Task: estimate the PBEsol on HSE06 geometries result for the point defect W<sub>Al</sub> in aluminium nitride (charge +2, spin 1/2, about Cs symmetry, nucleus: Al with 4 N at 1.87 to 1.96 Å, 3.23 Å from the atom with the most spin).
Answer: ²⁷Al quadrupolar coupling constant 6.06 MHz and spin density integrated over the atom's Voronoi cell 0.015 electrons